Calculated properties

Formula & Space group & Case & Theory & Result \\
\hline
Pd$_{6}$SiSb & P4/mmm & constrained to the Ni$_{6}$SiSb lattice & DFT (r2SCAN) & density of electronic states g(E) within roughly 0.2 eV on either side of the Fermi level 0.235 states/eV per atom \\
LaYNi4Si4 & Cmmm & - & optB88-vdW & density of electronic states g(E) within roughly 0.2 eV on either side of the Fermi level 0.696 states/eV per atom \\
IrCo8 & I4/mmm & at 16 GPa & DFT (LDA) & density of electronic states g(E) within roughly 0.2 eV on either side of the Fermi level 1.754 states/eV per atom; spin polarization near E$_{F}$ 3.18 %; highest spin moment of any atom 1.237 μ_B \\
FePt4Ni2Pd & Pm & on the lattice of FeCo4Ni2Pd & DFT-PBEsol & density of electronic states g(E) within roughly 0.2 eV on either side of the Fermi level 1.122 states/eV per atom; spin polarization near E$_{F}$ -15.69 %; highest spin moment of any atom 2.321 μ_B \\